DFT results

Crystal & Symmetry & System & Theory & Remark & Result \\
\hline
η-Mn3N2(110) slab & I4/mmm, tetragonal & 7.9 Å thick layer & DFT-r2SCAN & not the ground state & net magnetic moment 2.26 μB/atom \\
Pd2AuZn3 & P4/mmm, tetragonal & - & r2SCAN+SOC & - & density of states within about 0.4 eV of the Fermi level 0.289 states/eV per atom \\